DFT results

wurtzite GaN (P63mc), Mn on Ga's site, charge 0, spin 2, about C3v symmetry, nucleus: Ga with 4 N at 1.95 to 1.96 Å, 3.17 Å from the atom with the most spin, mean of 3 alike by HSE06 (remark: the isotropic part lacks core polarization) → principal ⁶⁹Ga hyperfine value (smallest in size) 5.96 MHz, principal ⁶⁹Ga hyperfine value (middle in size) 5.99 MHz, principal ⁶⁹Ga hyperfine value (largest in size) 7.65 MHz
β-Ga2O3 (C2/m), vacancy of Ga, charge -2, spin 1/2, on the Ga site with 4 O at a mean 1.84 Å, about Cs symmetry, nucleus: Ga with 4 O at 1.82 to 1.87 Å, 3.26 Å from the atom with the most spin, mean of 2 alike by HSE06 (remark: the state is in doubt; the isotropic part lacks core polarization) → principal ⁶⁹Ga hyperfine value (smallest in size) -2.29 MHz, principal ⁶⁹Ga hyperfine value (middle in size) -3.43 MHz, principal ⁶⁹Ga hyperfine value (largest in size) -3.67 MHz
monoclinic IGZO (InGaZnO<sub>4</sub>) (P2/m, no. 10), pair made of antisite Ga on the Zn sublattice and a vacancy on the Zn sublattice, Ga and Zn ordered in rows, charge 0, spin 1/2, about Cs symmetry, nucleus: Ga with 5 O at 1.86 to 2.15 Å, 4.47 Å from the atom with the most spin, mean of 2 alike by HSE06 (remark: this charge is never the stable one; the isotropic part lacks core polarization) → principal ⁶⁹Ga hyperfine value (smallest in size) -5.96 MHz, principal ⁶⁹Ga hyperfine value (middle in size) -7.11 MHz, principal ⁶⁹Ga hyperfine value (largest in size) -7.30 MHz